MgLi₂SiS₄ [Pmn2₁, orthorhombic] | perturbation theory (r²SCAN) | high-frequency dielectric constant ε_∞ used in the AMSET calculation 3.9